{"compound": "NiSi2P3", "space_group": "Imm2", "method": "r2SCAN", "net magnetization [μB per atom]": 0.0}
{"compound": "As1 Co1 V1", "space_group": "Pnma", "method": "r2SCAN", "largest atomic magnetic moment [μB]": 1.70, "μ0M [T]": 0.00}
{"compound": "Cu1 F6 Na1 Ni1", "space_group": "P-31c", "method": "r2SCAN+U", "remark": "the magnetic order is undecided", "net magnetization [μB per atom]": 0.0}
{"compound": "O5 Rb2 Ti2", "space_group": "C2/m", "method": "PBE", "ρ_calc [g/cm³]": 3.73, "E_coh per atom [eV atom⁻¹]": 5.75}